Computed values

Q: What does r2SCAN give for a V$_\text{U}^{×}$ center in U-Pt-Ga compound UPtGa (P$\bar{6}$2m) (U-rich conditions)?
A: The E$_{form}$ is 2.6 eV.

Task: estimate the r2SCAN result for a V$_\text{Cu}^{×}$ center in CuGaSeTe (Cc) (Cu-rich conditions).
Answer: E$_{form}$ 0.2 eV

Q: What does r2SCAN give for a V$_\text{N}^{×}$ center in titanium copper nitride (Ti$_4$CuN$_2$) (Cmcm) (N-rich conditions)?
A: The E$_{form}$ is 4.5 eV.

Task: estimate the r2SCAN result for a V$_\text{Mg}^{×}$ center in stannite copper magnesium tin sulfide (Mg-rich conditions).
Answer: E$_{form}$ 3.7 eV

Task: estimate the r2SCAN result for a Vac$_\text{N}^{×}$ center in vanadium gallium nitride (V$_2$GaN) (P6$_3$/mmc) (N-rich conditions).
Answer: E$_{form}$ 2.7 eV

Task: estimate the r2SCAN result for a V$_\text{Sr}^{×}$ center in strontium gold germanide (Sr$_3$Au$_4$Ge$_4$) (Immm) (Sr-rich conditions).
Answer: E$_{form}$ 3.6 eV

Q: What does r2SCAN give for a V$_\text{Bi}^{×}$ center in La-Au-Bi compound LaAuBi$_2$ (P4/nmm) (Bi-rich conditions)?
A: The E$_{form}$ is 0.6 eV.

Q: What does r2SCAN+U give for a Vac$_\text{V}^{×}$ center in titanium vanadium oxide (TiV$_2$O$_7$) (Pa$\bar{3}$) (V-rich conditions)?
A: The E$_{form}$ is 10.4 eV.

Q: What does r2SCAN give for a V$_\text{Tb}^{×}$ center in terbium platinum silicide (Tb$_3$Pt$_4$Si$_4$) (Immm) (Tb-rich conditions)?
A: The E$_{form}$ is 4.0 eV.

Q: What does r2SCAN give for a V$_\text{O}^{×}$ center in perovskite strontium tantalum oxynitride (O-rich conditions)?
A: The E$_{form}$ is 6.7 eV.

Q: What does r2SCAN+U give for a V$_\text{O}^{×}$ center in AlCa$_{10}$O$_{50}$Si$_{10}$TaTi$_8$ (P$\bar{1}$) (O-rich conditions)?
A: The E$_{form}$ is 5.8 eV.

Task: estimate the r2SCAN result for a Vac$_\text{C}^{×}$ center in titanium vanadium carbide (Ti$_2$V$_2$C$_3$) (C2/m) (C-rich conditions).
Answer: E$_{form}$ 2.1 eV

Task: estimate the r2SCAN+rVV10 result for a V$_\text{Tl}^{×}$ center in thallium silver telluride (TlAgTe) (Pnma) (Tl-rich conditions).
Answer: E$_{form}$ 1.0 eV

Task: estimate the r2SCAN result for a neutral O vacancy in Ti4CuO2 (Cmcm) (O-rich).
Answer: E$_{form}$ 5.6 eV

Task: estimate the r2SCAN+rVV10 result for a Vac$_\text{Se}^{×}$ center in niobium vanadium selenide (Nb$_3$VSe$_6$) (P6$_3$22) (Se-rich conditions).
Answer: E$_{form}$ 4.0 eV

Q: What does r2SCAN give for a V$_\text{Sn}^{×}$ center in Sm-Pt-Sn compound SmPtSn (Pnma) (Sn-rich conditions)?
A: The E$_{form}$ is 2.6 eV.